DFT-PBE predicts that Pb3Si5 (R3m) has a density of states within about 0.2 eV of the Fermi level of 0.102 states/eV per atom. DFT-PBEsol predicts that a CoMnV2(110) slab (No. 123) (6.1 Å thick film) has a density of states within about 0.2 eV of the Fermi level of 0.880 states/eV per atom, a spin polarisation near the Fermi level of 18.90 % and a largest spin moment on one atom of 0.732 μB. DFT (LDA) predicts that Al4Ni (No. 87) has a density of states within about 0.2 eV of the Fermi level of 0.404 states/eV per atom. DFT-PBE predicts that an AlAgLi2(110) slab (No. 216) (4.4 Å thick film) has a density of states within about 0.2 eV of the Fermi level of 0.322 states/eV per atom.